Simulation summary

[rev-vdW-DF2] Al2Mg2Se5 (P-3m1, no. 164), 2D form, number of layers: 2: calculated energy band gap = 1.2 eV
[HSE06] Br3Cs(11-20) surface (R-3m, no. 166), film 6.4 angstroms in thickness: calculated energy band gap = 3.3 eV
[r²SCAN] BaPt4Si4(100) surface (I4/m, no. 87), film 8.4 angstroms in thickness: calculated energy band gap = 0.0 eV
[r²SCAN] SnTi2(001) surface (I4/mmm, no. 139), film 4.5 angstroms in thickness: calculated energy band gap = 0.0 eV
[LDA] P2S3 (Pmn21), sheet, 3 layers: calculated energy band gap = 2.3 eV
[HSE06] ZrTiSn (I4/mmm), (100) surface, 4.0 Å film: calculated energy band gap = 0.0 eV
[r2SCAN-L] ordered MoS0.5Se1.5 (Pm, no. 6): calculated energy band gap = 0.0 eV
[HSEsol+SOC] Bi3S6Sc(001) surface (P21/m, no. 11), film 11.0 angstroms in thickness: calculated energy band gap = 1.4 eV
[r²SCAN] AgO2Rb(100) surface (C2/c, no. 15), film 6.5 angstroms in thickness: calculated energy band gap = 1.6 eV
[MS-B86bl] O3SnSr (R-3c, no. 167): calculated energy band gap = 1.9 eV [experiment: O3SnSr (perovskite, Pnma): optical gap = 4.06 eV]
[GGA-PBEsol] S3SeSnW (Imm2, no. 44): calculated energy band gap = 0.0 eV
[HSE06] Ba2NaO6Ru (Fm-3m, no. 225) (remark: doubtful: the run may have ended in a false, metastable or unconverged electronic or spin state): calculated energy band gap = 0.0 eV